LiCuHgSnS4 (space group I-4) / DFT (PBEsol) / Debye temperature Θ_D from the average sound velocity: 239.7 K
Cu3In2 (space group P-3m1) / r2SCAN meta-GGA / volume per atom: 16.6 Å3/atom